Calculated properties

reaction Ru(CH2CHCHCH2)(PhEt)* → Ru(CH2CHCCH2)(PhEt)* + H* on Ru(10-15) precovered with 11.8 H per nm², 1.69 nm² cell, PhEt: ethylbenzene by harmonic transition-state theory on rev-vdW-DF2 (remark: this method missed its lab check on clean surfaces' barriers; an adsorbate's ring lies on the surface, and has nearly left its metal; may be too fast, as any rise to the separated fragments isn't counted) -> log₁₀ of the forward rate constant kf (s⁻¹) at 200 °C 6.2, log₁₀ of the forward rate constant kf (s⁻¹) at 300 °C 7.5, log₁₀ of the forward rate constant kf (s⁻¹) at 400 °C 8.3
clean (110) surface of rutile-phase GeO₂ following HF adsorption to a coverage of 0.9 molecules/nm², reaction HF(g) → HF(surface, split or whole), 1.07 nm² surface cell by RPA@PBEsol//r²SCAN+rVV10 (remark: not checked against measurements; sensitive to the slab's thickness) -> mean energy of reaction for building up this coverage from zero -1.72 eV